Calculated properties

* monoclinic potassium scandium hafnium selenide KSc$_5$Hf$_2$Se$_{12}$ (C2/m, no. 12): r2SCAN+rVV10 volume 26.8 Å³/atom
* trigonal potassium yttrium thorium oxide KYTh$_2$O$_6$ (P$\bar{3}$m1, no. 164): HSE06 calculated band gap 4.77 eV
* tetragonal scandium hafnium carbide ScHf$_4$C$_5$ (I4/m, no. 87): r²SCAN volume 12.5 Å³/atom
* pyroxene-type BiGaO$_3$: r²SCAN high-frequency dielectric constant ε$_∞$ (r2SCAN) 4.77
* cubic Mg$_2$PtGa intermetallic (Fm$\bar{3}$m, no. 225), (100) face: r²SCAN surface formation energy 0.87 J m⁻²
* orthorhombic uranium titanium nickel hydride UTiNi$_2$H$_6$ (Amm2, no. 38): r²SCAN B$_0$ 140 GPa
* orthorhombic RhPt$_2$ intermetallic (Immm, no. 71), (013) face: r2SCAN+rVV10 electron work function 5.49 eV
* triclinic Si$_{39}$BC$_{39}$As (P1, no. 1): r²SCAN ρ 3.29 g/cm³
* tetragonal tin telluride SnTe (I4/m, no. 87): r2SCAN+rVV10 mean surface energy of the equilibrium morphology 0.26 J m⁻², particle flatness (Wulff model) 1, equilibrium crystal shape (ECS) elongation 1.93, ECS sphericity 0.83, formation energy ΔE$_f$ for a 5 nm crystallite -0.138 eV per atom
* Co2ZnGa4Ge (P2): r2SCAN+rVV10 shear modulus μ 72 GPa, Young's modulus E 180 GPa
* monoclinic lithium vanadium fluoride Li$_2$VF$_6$ (P2/m, no. 10): r²SCAN calculated band gap 0.47 eV
* rhombohedral Ir$_2$(SO$_4$)$_3$ (R$\bar{3}$, no. 148): the study of doping limits (r2SCAN, against HSE06's band edges) p-type Fermi-level pinning energy above the valence-band maximum -1.44 eV
* trigonal FeCoPt$_7$ intermetallic (P312, no. 149): r²SCAN (remark: the magnetic order is undecided) net magnetic moment μ 0.87 Bohr magnetons per atom
* hexagonal Li$_8$GeO$_6$ (P6$_3$cm, no. 185), (10$\bar{1}$0) face: r²SCAN VBM depth below vacuum 4.62 eV
* cubic Sr$_4$Sb$_6$O$_{19}$ (I23, no. 197): r2SCAN+rVV10 (remark: with most of the surface rearranged) mean surface energy of the equilibrium morphology 1.46 J m⁻², particle flatness (Wulff model) 1, equilibrium crystal shape (ECS) elongation 1, ECS sphericity 0.96, formation energy ΔE$_f$ for a 5 nm crystallite -2.047 eV per atom
* hexagonal potassium gold telluride K$_3$Au$_4$Te$_4$ (P6$_3$/mmc, no. 194): r²SCAN B$_0$ 29 GPa
* orthorhombic Li$_3$Ti$_3$Ta$_5$Co$_8$Si$_8$ (Amm2, no. 38): r²SCAN volume 13.3 Å³/atom
* orthorhombic LiSiAsTe (Pca2$_1$, no. 29): r²SCAN E$_{form}$ -0.48 eV per atom
* orthorhombic cesium ruthenium rhodium antimonide Cs$_2$RuRh$_3$Sb$_4$ (C222, no. 21): GGA-PBEsol B$_0$ 40 GPa
* monoclinic LiInSi$_2$N$_4$ (Pc, no. 7), interstitial H atom (H$_{\mathrm{i}}$): r²SCAN (remark: may include the filling of a band) H binding energy (one added atom) -2.27 eV
* tetragonal BaLa$_4$As$_2$Se$_2$S (I4/mmm, no. 139): r2SCAN+rVV10 B$_0$ 67 GPa
* orthorhombic tungsten molybdenum telluride WMo$_2$Te$_6$ (Cmcm, no. 63), neutral missing Mo atom (V$_{\mathrm{Mo}}$), Mo-rich growth conditions: r2SCAN+rVV10 E$_f$ 3.86 eV
* hexagonal calcium nickel boride CaNi$_3$B$_2$ (P6/mmm, no. 191), (20$\bar{2}$1) face, spin-restricted: GGA-PBEsol surface formation energy 1.77 J m⁻²
* orthorhombic lanthanum tantalum oxide LaTa$_3$O$_9$ (Pnma, no. 62), (100) face: r²SCAN surface formation energy 1.25 J m⁻²
* tetragonal TlIn$_7$P$_8$S$_{32}$ (I$\bar{4}$, no. 82), (100) face: HSE06, as a correction to r2SCAN+rVV10 HSE06 ionization potential of the most stable surface 7.25 eV, E$_{vac}$ − E$_C$ (HSE06) 4.45 eV
* Sr9O6N2 (P-31m), (11-20) surface: r²SCAN surface formation energy 0.82 J m⁻²
* orthorhombic potassium palladium telluride K$_2$PdTe$_2$ (Immm, no. 71): r2SCAN+rVV10 volume 31.9 Å³/atom
* monoclinic Co$_7$Al$_3$ intermetallic (C2/m, no. 12), (100) face: r²SCAN surface formation energy 2.42 J m⁻²
* orthorhombic Mg$_8$WO$_4$(SO$_4$)$_7$ (Cmm2, no. 35): r2SCAN, Reuss's bound at 300 K r2SCAN-calculated K$_{Reuss}$ at 300 K 61.7 GPa
* Ti₂KS₄ (P2₁/m, monoclinic): r²SCAN volume 23.1 Å³/atom
* monoclinic Dy$_{12}$Ti$_2$Si$_{10}$O$_{41}$ (C2/m, no. 12): r²SCAN (remark: 4f levels left out) calculated band gap 3.57 eV
* orthorhombic Pd$_3$Cu$_2$Au$_4$Sn intermetallic (Pmmm, no. 47), (100) face: r2SCAN+rVV10 surface formation energy 1.63 J m⁻²